ZnRu6V5 (space group #65) by DFT (LDA) -> D(E) averaged from about 0.4 eV below to about 0.4 eV above EF 1.103 states/eV per atom